First-principles data

clean W(110), reaction HfCpCl3 → C5H4Cl3Hf* + H* (by C-H scission; HfCpCl3 = trichloro(cyclopentadienyl)hafnium) at a full inhibitor layer of butanethiol (bound by BuSH → C4H9* + S* + ½ H2; 2.7 per nm²), supercell area 1.48 nm², p_gas = 10 Pa / transition-state theory on optB88-vdW//r2SCAN+rVV10 (remark: not checked against measurements; the inhibitors move aside, over an unknown barrier; with estimated vibrations) / Arrhenius activation energy of the reaction from the adsorbed state (250 °C) 1.20 eV / log10 of the rate constant of the reaction from the adsorbed state in s⁻¹ (250 °C) 0.7 / log10 of the reverse rate constant in s⁻¹ (250 °C) 3.5 / log10 of the reaction probability per collision (250 °C) -9.5